DFT results

Calculations on hexagonal Ga6PdGe2 (No. 189) with r2SCAN yield an absorption cross section per unit volume of a small sphere in water from 400 to 700 nm of 6.4 μm²/μm³ and an absorption cross section per unit volume of a small sphere in water from 700 to 1350 nm of 1.7 μm²/μm³. Calculations on La2GaAl2Si (P-6m2) with r2SCAN yield an absorption cross section per unit volume of a small sphere in water from 400 to 700 nm of 15 μm²/μm³ and an absorption cross section per unit volume of a small sphere in water from 700 to 1350 nm of 4.6 μm²/μm³.